| Crystal | System | Theory | Remark | Result |
|---|---|---|---|---|
| unsupported 8-cation-layer (101) slab cleaved from ferroelectric o-Hf0.5Zr0.5O2 (Pca21) | polar axis c, Hf and Zr in alternate planes, with 1 × (O replaced by N on the positive face and H⁺ added on the negative face) per 37 Å² cell | one-shot HSE06 on r²SCAN+rVV10 orbitals and geometries | not checked against measurements; the bare film is only metastable; sensitive to the arrangement of H | ionisation energy minus that of the adsorbate-free film (taken from the bulk valence band edge, mean of both sides) -0.25 eV |
| surface reaction SiH3N(CH3)2(a) → N(CH3)2(a) + SiH3(a) on Si-terminated Mo3Si(110) with Mo preadsorbed at 17.7 atoms nm⁻² | 1.35 nm² of surface per periodic cell | harmonic transition-state theory on rev-vdW-DF2 | this method missed its lab check on clean surfaces' barriers; it may split as it lands; may be too fast, as any rise to the separated fragments isn't counted; further bonds break past the saddle | log10(k_f/s⁻¹) at 200 °C 12.4; log10(k_f/s⁻¹) at 300 °C 12.7; log10(k_f/s⁻¹) at 400 °C 12.8 |
| gaseous LaH(NMe2)2 | name: bis(dimethylamido)hydridolanthanum | CCSD(T)//ωB97X-D3(BJ) | not checked against measurements | vertical IP 7.63 eV; adiabatic ionization potential 6.93 eV; vertical electron affinity (VEA) 0.32 eV; electron affinity E(optimized neutral) − E(optimized anion) 0.45 eV; first VDE of the corresponding monoanion 0.57 eV |
| unsupported w-ZnO(0001) film (P6_3mc, 6 cation layers) | 2×2 lateral supercell (A = 36 Å²), F⁻ anions added on the positive polar face and H⁺ cations on the negative one, 2 per face | r²SCAN+rVV10 | not checked against measurements; the bare film is only metastable | HF adsorption energy per pair of charges placed on the faces, relative to the clean slab (negative if exothermic) -3.467 eV |